Simulation summary

[DD-PBE0 on HSE06 geometries] HfZrO4 [#7], (Si_Hf–v_O) defect complex, polar orthorhombic phase, Hf and Zr in alternate (001) planes, charge +1, spin 1/2, on the O site with 2 Hf and 2 Zr at a mean 2.19 Å, about C1 symmetry, nucleus: Hf with 6 O at 2.02 to 2.28 Å, with the most spin (remark: this charge is never the stable one): local spin population from Voronoi analysis = 0.270 electrons
[LC-ωPBE-D3(BJ)/SMD//B3LYP-D4] silicon nitride wet-etch step in which aqueous H3O⁺ breaks the Si-N bond of the model cluster Si(NHSiH3)(OH)2-NHSiH3 by acid hydrolysis, 3 extra explicit H2O, [etchant] = 1 M, associative pathway (remark: this method missed its lab check): Gibbs free energy change at 25 °C from the separated reactants to transition state 1 (Si-O bond-forming step) = 48.2 kJ mol⁻¹, Gibbs energy of the third reaction intermediate (adduct) minus the summed Gibbs energies of the individual reactants at 25 °C = 45.1 kJ mol⁻¹, Gibbs free energy of the fourth intermediate (adduct) relative to the separated reactants at 25 °C = -5.1 kJ mol⁻¹